DFT results

Compound  Symmetry  Case  Functional  Remark  Result
RuN3O3I  P63mc  on the lattice of RuN3O3Br  LDA  -  theoretical lowest direct band-gap energy E_dir 0.773 eV
FeGaSi2  Cmcm  -  PBEsol  -  average volume per atom 13.1 Å³ per atom
Ge6Se5Te  C2/m  -3% uniaxial strain parallel to [100]  PET-MAD-S 1.6 (machine-learned potential)  -  ΔE vs. the undeformed cell 3.706 meV per atom; uniaxial stress σ (positive in tension) -1.612 GPa
Si2GeC3  Cm  -0.8% equibiaxial strain in (100)  PBEsol  -  theoretical bandgap 1.49 eV
1T-NbS2  P-3m1  at 1.5 GPa  PBEsol+DMFT  -  long-time d-shell moment in the paramagnet (maximum over sites) 0.143 Bohr magnetons; largest instantaneous d-shell magnetic moment 1.675 Bohr magnetons; quasiparticle mass renormalisation 1.109
Ta3Cr4  I4/mmm  -  MACE-MPA-0 (machine-learned potential)  without LO-TO splitting  top zone-centre optical mode 266 cm-1
BaCa3Rh6Cu2  R3m  on the lattice of BaCa3Pt6Cu2  PBEsol  -  N(E) within ~0.4 eV of EF 0.944 states/eV per atom
Li4RhO4  I4/m  -  HSE06  -  theoretical bandgap 1.99 eV